Simulation summary

[DFT-r2SCAN] AsCdSbSn (space group I2₁2₁2₁): lattice constant a = 6.319 Å, lattice constant b = 6.386 Å, lattice constant c = 12.53 Å, density = 5.621 g/cm³, mean distance to the nearest neighbour = 2.703 Å, mean distance from Sn to its 4 nearest neighbours = 2.734 Å
[DFT-r2SCAN] Hf₃OZr (space group R3̄m), Ti on the Zr site (TiZr), 1 in 7: lattice constant a = 6.361 Å, lattice constant c = 7.788 Å, mean distance from the doped site to its 12 nearest neighbours = 3.141 Å, change in volume per atom = -0.747 %
[DFT-r2SCAN] Sb₄V₅ (space group I4/m): lattice constant a = 9.826 Å, lattice constant c = 3.465 Å; vs measured: a = 9.81, c = 3.5 Å (Ti5Te4 type)
[DFT-r2SCAN] Ga₃Pt₂ (space group C2/m): lattice constant a = 7.349 Å, lattice constant b = 4.248 Å, lattice constant c = 5.242 Å, density = 12.16 g/cm³, mean distance to the nearest neighbour = 2.524 Å, mean distance from Ga to its 6 nearest neighbours = 2.651 Å
[DFT-r2SCAN] CdGaNi₄Ti₂ (space group P4/mmm): lattice constant a = 4.202 Å, lattice constant c = 5.997 Å
[DFT-r2SCAN] AlNi₉Ta₂ (space group P4/mmm): lattice constant a = 3.613 Å, lattice constant c = 10.74 Å
[DFT-r2SCAN] CsKSb₃ (space group Fmmm): lattice constant a = 9.234 Å, lattice constant b = 10.94 Å, lattice constant c = 17.72 Å
[DFT-r2SCAN] BiS₆Sb₃ (space group P2₁/m), Hg on the Sb site (HgSb) (site 1 of 3), 1 in 12: lattice constant a = 11.60 Å, lattice constant b = 3.885 Å, lattice constant c = 11.80 Å, mean distance from the doped site to its 3 nearest neighbours = 2.469 Å, change in volume per atom = 0.076 %
[DFT-r2SCAN] CuS₂Y (space group P2₁2₁2₁): lattice constant a = 4.210 Å, lattice constant b = 6.058 Å, lattice constant c = 12.56 Å, density = 4.492 g/cm³, mean distance to the nearest neighbour = 2.450 Å, shortest distance between two atoms = 2.379 Å
[DFT-r2SCAN] ordered Ga₀.₄Al₀.₆N (space group C2/m), O on the N site (ON) (site 2 of 3), 1 in 20: lattice constant a = 9.250 Å, lattice constant b = 4.129 Å, lattice constant c = 6.530 Å, mean distance from the doped site to its 6 nearest neighbours = 2.140 Å, change in volume per atom = 1.451 %
[DFT-r2SCAN] ordered In₀.₂₅Ga₀.₅Al₀.₂₅Sb (space group P4̄2m), Hg on the Ga site (HgGa), 1 in 8: lattice constant a = 6.269 Å, lattice constant c = 6.265 Å, mean distance from the doped site to its 4 nearest neighbours = 2.785 Å, change in volume per atom = 0.858 %
[DFT-r2SCAN] Cd₃MgO₆Zn₂ (space group Pm), Al on the Zn site (AlZn) (site 1 of 2), 1 in 4: lattice constant a = 5.836 Å, lattice constant b = 3.351 Å, lattice constant c = 8.474 Å, mean distance from the doped site to its 4 nearest neighbours = 1.820 Å, change in volume per atom = -0.708 %